First-principles data

RPBE run on Mo impurity at the Σ7 (21-30)[0001] symmetric tilt grain boundary in hexagonal close-packed Ru, 1 solute atom per 0.61 nm² (remark: only its sign in r2SCAN was checked against measurements; the host has moments that may be an artifact) finished: Rice-Wang ΔW_sep per solute, no solute migration to a better surface site after cleavage (< 0 embrittling) = 0.28 eV
r2SCAN run on Σ9 (114)[1-10] symmetric tilt bicrystal of bcc W with interstitial P at the grain boundary, one P atom per 0.21 nm² of GB area, tension normal to the GB at 0 K, lateral lattice parameters fixed, 34-site bicrystal, minimum width 4.5 Å, GB spacing 13 Å (remark: not checked against measurements) finished: ideal tensile strength change vs. pristine GB = -15.5 %
binary-encounter-Bethe (BEB) theory on Hartree-Fock orbitals with an ωB97M-V threshold run on gaseous Te(OEt)2, name: diethoxotellurium (remark: not checked against measurements) finished: peak total electron-impact ionisation cross-section = 18.0 Å², electron energy at which the ionization cross section peaks = 76 eV
LDA on r2SCAN+rVV10 geometries run on a free-standing (001) film of 4 cation layers cut from monoclinic (P21/c) Hf0.5Zr0.5O2, Hf and Zr in alternate planes, bare (remark: not checked against measurements) finished: surface formation energy (mean of both faces) = 1.9 J m⁻², relative energy with the bulk monoclinic (P21/c) phase set to zero = 783.4 meV per cation, energy of the parent bulk crystal relative to the bulk monoclinic (P21/c) phase = 0.3 meV per cation, absolute electrostatic potential energy difference between the vacuum regions on either side of the slab = 0.04 eV